| compound | symmetry | system | theory | remark | result |
|---|---|---|---|---|---|
| non-crystalline CaMgSi2O6 | - | one H2O molecule, lowest-energy site in one cell, centered 2.2 Å from the nearest atom of the pristine glass, shortest contact H–O 1.43 Å | rev-vdW-DF2 on r2SCAN+rVV10 geometries | not checked against measurements; a learned potential made the glass; for the intact gas, which may also react with the glass | solution energy E_sol (gas-phase reference, negative = bound) -0.85 eV |
| β-gallium oxide | No. 12 | Ti_Ga, charge 0, spin 1/2, on the Ga site with 6 O at a mean 2.00 Å, about Cs symmetry, nucleus: O with 2 Ga at 1.82 to 1.93 Å and 1 Ti at 2.01 Å, 2.01 Å from the atom with the most spin, mean of 2 alike | DFT-HSE06 | - | ¹⁷O HFC principal value A_ii (lowest in magnitude) 0.77 MHz; ¹⁷O principal hyperfine coupling constant (middle by magnitude) 6.61 MHz; principal component of A(¹⁷O) with the largest absolute value 8.25 MHz; A_iso^core(¹⁷O) -0.23 MHz |
| Si on N's site with added H near the interface of Si3N4 on the polar faces of GaN | - | 3.9 Å into the GaN from interface 1, the Ga face, (0001), of GaN against Si3N4 | HISS | one site in one model; includes a wider rearrangement of the stack; its depth differs with its charge; not checked against measurements | final-minus-initial energy of the passivation reaction, exchanging atoms with molecular H2, at E_F = E_v + E_g/2 of GaN 0.65 eV |
| reaction Cu(hfac)2* + O* → Cu(hfac)* + CF3C(O)2CHC(CF3)O* on Cu(111) | - | hfac: hexafluoroacetylacetonate | harmonic transition-state theory on optB88-vdW//rev-vdW-DF2 | the same calculation in rev-vdW-DF2 missed its lab check on barriers; only an estimate, as no saddle converged | log10 of the forward rate coefficient in s⁻¹ per surface site at 200 °C, for unit coverages of the reactants 4.5; log10 of the forward rate coefficient in s⁻¹ per surface site at 300 °C, for unit coverages of the reactants 5.8; log10 of the forward rate coefficient in s⁻¹ per surface site at 400 °C, for unit coverages of the reactants 6.7; log10 of the reverse reaction rate per site in s⁻¹ at unit coverages and 300 °C 7.6 |
| monoclinic hafnium oxide | - | Sn_Hf-Ti_Hf associate, charge -1, spin 1/2, about C1 symmetry, nucleus: Hf with 7 O at 2.05 to 2.25 Å, 3.38 Å from the atom with the most spin | DD-PBE0 on HSE06 geometries | hardly checked against measurements for such a metal; the isotropic part lacks core polarization | Hf-177 isotropic HFCC 10.0 MHz; dipolar ¹⁷⁷Hf hyperfine coupling constant T (A∥ = a_iso + 2T) -0.24 MHz |
| aqueous oxidation of the Si-Si bond of SiH(OH)-SiH2 in the ring SiH(OH)(SiH2)3 (a cluster model of amorphous silicon) by H2O2 | - | +3 explicit H2O, 1 M etchant, 1-step oxidation, alternative to the lowest route found | ωB97M-V/C-PCM//B3LYP-D4 | this method missed its lab check | ΔG‡(25 °C, largest rise from reactants or any earlier minimum) 87.2 kJ mol⁻¹ |
| RhCl3 on the Si-terminated RhSi(011) surface (MnP type, axes b < a < c) with a precoverage of 15.2 H per nm² | - | surface cell area 1.58 nm² | rev-vdW-DF2 | an adsorbed state may be short-lived | net adsorbate charge (Bader partitioning of the electron density) -1.33 e; adsorption-induced work function shift Δφ 0.66 eV; highest unscaled harmonic adsorbate frequency ω_max 345 cm⁻¹ |
| N_O near the interface of the SiO2-capped polar faces of Al0.25Ga0.75N | - | interface 1, a-SiO2 on the metal face of Al0.25Ga0.75N(0001), 2.2 Å into the SiO2, site coordinated by 2 Si | DFT-HSE06 | one site in one model; this method missed its lab check; includes rebonding | offset ΔQ of the potential energy minima in the configuration coordinate diagram, +1/0 16.8 amu^½ Å |
| Ni(CH2CHCH2)2* → Ni(CH2CHCH2)(CH2CHCH)* + H* on Ni-precovered, Si-terminated NiSi2(111) (15.6 Ni/nm²) | - | surface cell area 1.15 nm² | rev-vdW-DF2 | this method missed its lab check on clean surfaces' barriers; the barrier may be too low, as DFT didn't follow the whole path | E_TS − E(gas-phase reactant) -1.91 eV |
| ZrSiO4 | I41/amd | Ge on Zr's site | DFT-HSE06 | the carriers may be the host's own; a charge may not be stable | highest stable charge state 2 e |
| AlH(CH3) on Al-terminated Al3Ti(110) with 15.0 F atoms per nm² preadsorbed | - | surface cell area 1.4 nm² | r2SCAN+rVV10//rev-vdW-DF2 | the same calculation in rev-vdW-DF2 missed its lab check on clean surfaces; the surface itself rearranges; the layer has a lower arrangement that the search missed; may include a further rebuilding of the surface; it binds differently on the clean surface | E_ads − E_ads(clean surface), positive if weaker 0.01 eV |
| perovskite CaTiO3 with 1 Zn for Ti and 1 O vacancy in 8 formula units | - | lowest arrangement found, stress-free, space group P1, pseudocubic axes a ≤ b ≤ c | PBEsol on r2SCAN+rVV10 geometries | not checked against measurements | mean Z*_aa(Zn) 2.98 e; average Z*_bb(Zn) 1.56 e; average Born effective charge of Zn along the c axis 3.02 e; mean Z*_aa(O) -2.93 e; average Z*_bb(O) -2.83 e; average Born effective charge of O along the c axis -2.92 e |
| an extra Ir atom in densified amorphous SiO2 | - | charge -1, Fermi level at mid-gap, mean over cells' lowest sites | DD-PBE0 on r2SCAN geometries | not checked against measurements; the glass is a bond-switching model | solution energy with a gas-phase Ir atom as reference 0.16 eV |
| Sc(C10H12N2O8)(H2O)⁻ (aq) | - | distorted pentagonal bipyramidal, singlet, ligand bound by 2 amine N and 4 carboxyl O; ligand, in any protonation state: ethylenediaminetetraacetate | ωB97M-V/SMD//B3LYP-D4 with no outer waters | - | HOMO eigenvalue -9.847 eV; LUMO level (possibly a diffuse orbital) 0.682 eV; implicit solvation energy -326.2 kJ mol⁻¹; electric dipole moment with respect to the center of mass 7.97 D |
| bixbyite In2O3 | Ia-3 | Hf on In's site next to a vacancy of In, charge -1, spin 1/2, on the In site with 6 O at a mean 2.18 Å and the In site with 6 O at a mean 2.19 Å, about C1 symmetry, nucleus: In with 6 O at 2.12 to 2.22 Å, 2.16 Å from the atom with the most spin | r2SCAN on HSE06 geometries | this charge is never the stable one | e²Qq/h of ¹¹⁵In -96.3 MHz; local spin population from Voronoi analysis -0.007 electrons |
| amorphous In-Ga oxide (In:Ga = 1:5) | - | Ga atom (neighbours O at 1.86, 1.88 and 1.92 Å; H at 1.54 Å; nearest metal Ga at 3.16 Å; 1.54 Å from the defect) at an O vacancy holding one H (charge -1; as H on metal; the missing O was bonded to 1 In and 2 Ga; nearest metals Ga at 1.7 Å, In at 1.9 Å, Ga at 2.1 Å, Ga at 3.1 Å and Ga at 3.6 Å) | LAK on r2SCAN geometries | such values missed their lab check; a learned potential made the glass; metals trap two of the electrons, and in HSE06 such forms are almost never as stable as charge +1 | C_Q (e²qQ/h) of ⁷¹Ga -23.2 MHz; asymmetry parameter of the nuclear quadrupole interaction 0.52 |
| (01-12) surface of α-AlF3 at its hexacoordinate site | - | ligand transfer F* + Ga(CH3)3 → CH3* + GaF(CH3)2, which hands CH3 to a top Al atom (originally bonded to 6 F), 1.92 nm² surface cell | HSE06-D3(BJ)//r2SCAN+rVV10 | not checked against measurements | energy of the most strongly bound state found relative to the separated reactants -2.00 eV; ΔE (most strongly bound state found → separated products) 2.71 eV |
| substitutional Ti impurity at a lattice site 5.2 Å beneath the (111) surface of Mo | - | - | BEEF-vdW on rescaled rev-vdW-DF2 geometries | the same calculation in rev-vdW-DF2 missed its lab check on pure metals | Ti_Mo defect formation energy with chemical potentials from solid Ti and solid Mo -0.56 eV |
| hexagonal boron nitride | - | B_N-Mg_B associate, at the measured lattice, charge +3, atom: Mg with 3 N at 2.11 to 2.19 Å and 4 B at 2.36 to 2.57 Å, part of the defect | HSE06 ΔSCF on r2SCAN geometries | such values missed their lab check, which had only other elements; the frozen core may make Mg's shifts 10 to 20% too large | Mg 2p XPS chemical shift vs. Mg on the B site (q = -1) 7.27 eV |
| the reaction CO2* → CO* + O* on Al/Co-terminated CoAl(110) precovered with 6.6 CO per nm² | - | 0.91 nm² cell | harmonic transition-state theory on r2SCAN+rVV10//rev-vdW-DF2 | the same calculation in rev-vdW-DF2 missed its lab check on clean surfaces' barriers; the energy of spin polarization is rev-vdW-DF2's; the layer rearranges into a higher form than its reference, and a lower one may exist; the slab's lower magnetic state isn't used | log10 of the reverse reaction rate per site in s⁻¹ at unit coverages and 300 °C -2.6 |
| amorphous Ga-Zn oxide (Ga:Zn = 1:1) | - | Ga atom (bonded to 4 O at 1.80 to 1.95 Å), defect-free, quenched sample 8 | DFT-r2SCAN | such values missed their lab check; a learned potential made the glass | C_Q (e²qQ/h) of ⁷¹Ga -20.8 MHz; asymmetry parameter of the nuclear quadrupole interaction 0.51 |
| α-cristobalite SiO2(101) with 4.9 single silanols per nm² | - | band of the wag of CH2 bonded to C and O (the lower in wavenumber of 2 such; one mode per cell) at the reacting site after the step O-HfCl3* + glycol → O-HfCl2(OCH2CH2OH)* + HCl (earlier: HfCl4 binds at O-H and loses Cl as HCl), 1.6 nm² cell | DFT-PBEsol | not checked against measurements; another conformer than in r2SCAN+rVV10; the product may have lower forms | infrared band strength per cell for out-of-plane polarisation 1.0 km/mol |
| the reaction 2 Ni(iPr-dad)2(g) + SiCl4(g) → Ni2Si(s) + 2 iPr-dad(g) + 6 C2H4(g) + 4 HCN(g) + 4 HCl(g) | - | iPr-dad: 1,4-diisopropyl-1,4-diazabutadiene | rev-vdW-DF2 | this method missed its lab check, putting depositions too far uphill | electronic energy of reaction 13.38 eV; reaction free energy at 200 °C with each gas at 1 bar 1.70 eV; reaction free energy at 300 °C with each gas at 1 bar -0.46 eV; reaction free energy at 400 °C with each gas at 1 bar -2.60 eV |
| reaction Al(CH3CH(CH2)CH3)2(iPr-amd)* → Al(CH3CH(CH2)CH3)(iPr-amd)* + CH3CH(CH2)CH3* on Al/Cu-terminated θ-CuAl2(101) | - | iPr-amd: N,N'-diisopropylacetamidinate | r2SCAN+rVV10//rev-vdW-DF2 | this method puts whole depositions too far uphill | energy change of the surface reaction, each species adsorbed on its own -0.92 eV |